Calculated properties

Within PBEsol, KCd2InS4 (I-42m) is found to have a mean electron mass of 0.17 m_e. Within PBEsol, orthorhombic ordered Mg0.5Cd0.5Se (Amm2, #38) (at the lattice parameters of MgCdTe2) is found to have a transverse speed of sound in a polycrystal of 1.690 km/s and an elastic Debye temperature of 171.6 K.